First-principles data

adsorbate-free Ir(111), O atom (in C10H9Co2O4; bonded to C; O-C 1.14 Å; one of 2 alike) of reacted dicobalt hexacarbonyl tert-butylacetylene (split into C10H9Co2O4 (on Ir), 2 × CO (on Ir) and H (on Ir)), surface coverage 0.63 nm⁻² by r2SCAN on r2SCAN+rVV10 geometries (remark: other products may be lower) => ground-state Bader charge of O -1.12 e, initial-state O 1s CLS range over like atoms (max − min) 0.06 eV
clean (001) face of HfO2 in the monoclinic phase, O atom (bonded to H and O; donating an H bond to O) of intact adsorbed H2O2, surface coverage 0.95 nm⁻² by r2SCAN on r2SCAN+rVV10 geometries (remark: the surface is metastable, as it has a lower form; at best metastable, as a reacted form is lower; a bond of the surface opens; less sure, as electrons probably drifted into a level that the hole pulls down) => O Bader charge (core-hole state, incl. hole charge) -0.31 e, Bader electron gain ΔN of the adsorbate in response to core ionization (overestimates the transferred charge) 0.42